TaRe (Cmmm), (100) surface, 7.9 Å film | PET-OMat-S (machine-learned potential) | γ_surf: 3.37 J m⁻²